Task: estimate the PBE result for the (001) face of FeB-type titanium monosilicide in Pnma (12.5 Å slab).
Answer: vacuum work function 4.06 eV

Q: What does r2SCAN give for the (010) surface of CuAl3 in C2/m (5.6 Å film)?
A: The vacuum work function is 4.47 eV.

Q: What does PBEsol give for a neutral vacancy on the S sublattice in a sheet of tantalum disulphide (supercell size: 36 atoms) (remark: doubtful)?
A: The vacuum work function is 5.10 eV.

Q: What does PBE give for the (10-11) face of hexagonal germanium in P63/mmc (9.3 Å slab)?
A: The vacuum work function is 4.33 eV.
Experiment gives Ge (cubic, Fd-3m) a work function of 4.8 eV (300 K).